Computed values

According to r²SCAN, trigonal Rb9Au3O2 (space group P-3m1) has a ρλ along the worst axis of 70.9 ×10⁻¹⁶ Ω m².

According to r²SCAN, YPtSn4 (space group Cmcm) has a ρλ along the worst axis of 66.3 ×10⁻¹⁶ Ω m².

At the r²SCAN level, tetragonal NiAl14 (space group P42/mnm) shows a ρλ along the worst axis of 11.1 ×10⁻¹⁶ Ω m².

According to r²SCAN, rhombohedral Ag8OF6 (space group R-3) has a ρλ along the worst axis of 381 ×10⁻¹⁶ Ω m².

At the r²SCAN level, Fe8Co2Ge (space group C2/m) shows a ρλ along the worst axis of 14.5 ×10⁻¹⁶ Ω m² and a degree of spin polarization of the current of 77 %.

At the r²SCAN level, tetragonal Co2NiSi2 (space group P4/mbm) shows a ρλ along the worst axis of 19.8 ×10⁻¹⁶ Ω m².

According to r²SCAN, La3Rh2Ag2Si4 (space group Immm) has a ρλ along the worst axis of 27.0 ×10⁻¹⁶ Ω m².

At the r²SCAN level, orthorhombic LaCoAl4 (space group Pmma) shows a ρλ along the worst axis of 78.1 ×10⁻¹⁶ Ω m².

At the r²SCAN level, tetragonal RhPd2Zn3 (space group P4/mmm) shows a ρλ along the worst axis of 18.4 ×10⁻¹⁶ Ω m².

At the r²SCAN level, YScAg2Ge2 (space group P3m1) shows a ρλ along the worst axis of 164 ×10⁻¹⁶ Ω m².

According to r²SCAN, monoclinic Co3Ni4Rh2 (space group C2/m) has a ρλ along the worst axis of 10.6 ×10⁻¹⁶ Ω m² and a degree of spin polarization of the current of 53 %.

According to r2SCAN+rVV10, rhombohedral Y8InSb3Te4 (space group R-3m) has a ρλ along the worst axis of 31.2 ×10⁻¹⁶ Ω m².

According to r²SCAN, YCo4As2 (space group P42/mnm) has a ρλ along the worst axis of 30.5 ×10⁻¹⁶ Ω m² and a degree of spin polarization of the current of 58 %.

According to r²SCAN, orthorhombic Ca4Ag3Sn (space group Pmm2) has a ρλ along the worst axis of 36.2 ×10⁻¹⁶ Ω m².

According to r²SCAN, orthorhombic TaCoIrPt (space group Pmmm) has a ρλ along the worst axis of 52.0 ×10⁻¹⁶ Ω m².

According to r²SCAN, orthorhombic Pd8In2Al (space group Immm) has a ρλ along the worst axis of 19.9 ×10⁻¹⁶ Ω m².

At the r²SCAN level, tetragonal MnCoSn4 (space group I4/m) shows a ρλ along the worst axis of 43.0 ×10⁻¹⁶ Ω m² and a degree of spin polarization of the current of 87 %.

At the r²SCAN level, rhombohedral Ta4C2N (space group R-3m) shows a ρλ along the worst axis of 30.2 ×10⁻¹⁶ Ω m².

According to r²SCAN, tetragonal Sr3Nb2O7 (space group I4/mmm) has a ρλ along the worst axis of 421 ×10⁻¹⁶ Ω m².

At the r²SCAN level, orthorhombic La2Pd6GaSi (space group Pmmn) shows a ρλ along the worst axis of 24.5 ×10⁻¹⁶ Ω m².

At the r²SCAN level, orthorhombic LaY2Zn4Si4 (space group Immm) shows a ρλ along the worst axis of 28.1 ×10⁻¹⁶ Ω m².

At the r²SCAN level, orthorhombic Au8Zn2Al3 (space group Cmmm) shows a ρλ along the worst axis of 14.5 ×10⁻¹⁶ Ω m².

According to r²SCAN, Sc2FePt9 (space group P4/mmm) has a ρλ along the worst axis of 17.2 ×10⁻¹⁶ Ω m² and a degree of spin polarization of the current of 17 %.

At the r²SCAN level, MgPd2Te (space group P4/mmm) shows a ρλ along the worst axis of 14.3 ×10⁻¹⁶ Ω m².

According to r²SCAN, trigonal SrCa2 (space group P-3m1) has a ρλ along the worst axis of 24.4 ×10⁻¹⁶ Ω m² and a degree of spin polarization of the current of -7 %.

According to r²SCAN, tetragonal ZrRh2Pd (space group P4/mmm) has a ρλ along the worst axis of 8.80 ×10⁻¹⁶ Ω m².

At the r²SCAN level, tetragonal Ti2Mo2Rh (space group I4/mmm) shows a ρλ along the worst axis of 54.0 ×10⁻¹⁶ Ω m².

According to r²SCAN, tetragonal Co2FeSi (space group P4/mmm) has a ρλ along the worst axis of 14.6 ×10⁻¹⁶ Ω m² and a degree of spin polarization of the current of 86 %.

At the r²SCAN level, Sr2CaPd4Zn3 (space group P-4m2) shows a ρλ along the worst axis of 23.4 ×10⁻¹⁶ Ω m².

At the r²SCAN level, tetragonal CaIrN (space group P42/mmc) shows a ρλ along the worst axis of 77.4 ×10⁻¹⁶ Ω m².

At the r²SCAN level, Sr2Au3Zn5 (space group Ibam) shows a ρλ along the worst axis of 21.8 ×10⁻¹⁶ Ω m².

At the r²SCAN level, Mg8IrCu2 (space group C2/m) shows a ρλ along the worst axis of 18.1 ×10⁻¹⁶ Ω m².